Formula & Space group & System & Method & Remark & Result & experiment \\
\hline
S & P3121 & - & LDA & doubtful: it relaxed to a cell whose proportions differ from the given one's by over 8% & elastic constant C13 25.00 GPa; elastic constant C33 142.2 GPa; elastic constant C44 27.34 GPa; Poisson's ratio (Hill average) 0.272 & S (amorphous, glassy): Poisson's ratio = 0.379 (273 K) \\
As4 C1 Zr4 & I4/mmm & -2.4% biaxial strain in the (001) plane & PET-OMat-S (machine-learned potential) & - & volume 25.9 Å³ per atom & - \\
C6 Fe21 Hf2 & Fm$\bar{3}$m & - & PBE & - & largest spin moment on one atom 2.480 μB & - \\
Cr1 I3 & - & 2D sheet, +3% biaxial strain in its plane & PBE & - & net magnetic moment 0.75 μB per atom & - \\
Al1 As4 B1 Ga2 & Pm & - & PBE+D3 & - & calculated band gap 0.21 eV & - \\
Ag1 Mg3 & P6$_{3}$/mmc & - & PBEsol & - & volume 19.5 Å³ per atom & - \\
cubic K$_{2}$ReCl$_{6}$ & - & - & PBE & not the ground state & lattice constant a 10.07 Å; density 3.107 g/cm³; mean distance to the nearest neighbour 2.638 Å & a = 9.88 Å (K2PtCl6 type (J1_1)), density = 3.34 g/cm³ (298 K) \\
Al1 Ga2 P3 & I$\bar{4}$m2 & - & SevenNet-l3i5 (machine-learned potential) & - & volume 20.8 Å³ per atom & - \\